DFT results

BaHfN2 [R3m]; DFT-PBEsol; theoretical density 7.370 g/cm³; average nearest-neighbor distance 2.130 angstrom; unit-cell edge length a 3.635 angstrom; c lattice constant 20.31 angstrom; average distance from the N site to the atoms in its nearest-neighbour shell 2.109 angstrom
LaPd2Ge3 [P6/mmm]; PET-OMat-S (machine-learned potential); elastic constant C44 14.26 GPa; ν_VRH 0.404; polycrystalline longitudinal elastic wave velocity vl 3.853 km s⁻¹; speed of sound (shear waves, polycrystal) 1.545 km s⁻¹; Debye temperature (elastic) 194.1 K